DFT results

crystal & space group & case & method & remark & ΔEf [eV/atom] & measured \\
\hline
Ti2MoCN2 & Imm2 & - & DFT-PBEsol & - & -1.20 & - \\
PbGe₃ & No. 115 & - & PET-OMat-S (machine-learned potential) & - & 0.18 & - \\
6H-SiC & - & initially P63mc, polymorph 1 & DFT-PBEsol & doubtful: it includes the strain energy of another functional's geometry & -0.27 & formation enthalpy = -63.5 kJ/mol (6H) \\
Ti₂NbHfSi₄ & No. 47 & - & DFT-PBE & - & -0.45 & - \\
Hg₂AsBr & No. 156 & - & optB88-vdW & - & -0.16 & - \\
Sr₃ZrSn₂O₉ & No. 65 & - & MACE-MPA-0 (machine-learned potential) & - & -2.68 & - \\
Cu₅FeF₈ & No. 166 & - & PBE+U & - & -1.56 & - \\
ZrTa₃Si₄ & No. 6 & - & DFT-PBE & doubtful: it includes the strain energy of another functional's geometry & -0.52 & - \\
HfTe₂ & No. 164 & - & r2SCAN+rVV10 & - & -0.98 & - \\
ordered GeS₀.₇₅Se₀.₂₅ & No. 12 & - & SevenNet-l3i5 (machine-learned potential) & - & -0.19 & - \\
HfW₃C₂N₂ & No. 25 & - & PET-OMat-S (machine-learned potential) & - & -0.28 & - \\
EuCd₂Ag₃ & No. 65 & - & SevenNet-0 (machine-learned potential) & - & -0.25 & - \\
CaSnO₂S & No. 123 & - & SevenNet-0 (machine-learned potential) & - & -1.56 & - \\
ordered MgSnS₁.₅Se₀.₅ & No. 8 & - & SevenNet-l3i5 (machine-learned potential) & - & -0.83 & - \\
In5P3As2 & I-4m2 & - & PET-OMAD-S (machine-learned potential) & - & -0.20 & - \\
Tb₂EuNi₂ & No. 12 & - & PBE+U & - & -0.26 & - \\
CuPt-ordered In₀.₅Al₀.₅P & No. 160 & - & SCAN & doubtful: it includes the strain energy of another functional's geometry & -0.53 & - \\
KBaI3 & P4/mbm & - & DFT-PBE & - & -1.74 & - \\
Fe₅Co₄Pd & No. 83 & - & PET-OMat-S (machine-learned potential) & - & -0.01 & - \\
Zr2GeSi3 & C2/m & - & DFT-PBE & - & -0.65 & - \\
Co₃Pt₃Ni₂ & No. 160 & - & DFT-r2SCAN & doubtful: it includes the strain energy of another functional's geometry & 0.01 & - \\
L10 MnPd & - & - & DFT (LDA) & not the ground state & 0.07 & - \\
Ga₃Ni₃P₄Cl₄ & No. 44 & - & r2SCAN+rVV10 & doubtful: it includes the strain energy of another functional's geometry & -0.49 & - \\
ordered InP₀.₄As₀.₄Sb₀.₂ & No. 160 & - & MACE-MPA-0+D3(BJ) (machine-learned potential) & - & -0.13 & - \\
TiSiO₄ & No. 26 & - & MACE-MPA-0 (machine-learned potential) & - & -3.05 & - \\
PbTiO₂Se & No. 123 & - & MACE-MPA-0+D3(BJ) (machine-learned potential) & - & -1.73 & - \\
TiGe3 & Pm-3n & - & PET-OMat-S (machine-learned potential) & - & -0.02 & - \\
ordered LiNb₀.₅Ta₀.₅O₃ & No. 146 & - & DFT-PBEsol & - & -2.70 & - \\
Ba₂CuTe₃ & No. 174 & - & SCAN & doubtful: it includes the strain energy of another functional's geometry & -0.92 & - \\
IrPt₂NiSi₄ & No. 6 & - & DFT-r2SCAN & doubtful: it includes the strain energy of another functional's geometry & -0.66 & - \\
Pt₃NiSi₄ & No. 26 & - & SevenNet-l3i5 (machine-learned potential) & - & -0.64 & - \\
TaSbO₅ & No. 65 & - & revPBE & - & -1.90 & - \\